Computed values

Within rVV10, Nb2TiSe6 [C2/m] is found to have a lowest optical phonon at the zone centre (negative if imaginary) of 70.89 cm⁻¹. Within LDA, a (11-20)-oriented surface of CsMgTlCl6 [P312] (13.3 Å thin film) is found to have an electron affinity of 5.4 eV. Within HSE06, the (100) surface of CsPO2H2 [Pnma] (12.7 Å film) is found to have a surface energy of 0.1 J/m2. A (110)-oriented surface of YCuP [I4_1md] (6.9 Å thin film) was studied in WC, where its work function equals 3.4 eV.